DFT results

* MgCdS2 (P3m1): HSE06@PBE calculated VBM–CBM gap 2.97 eV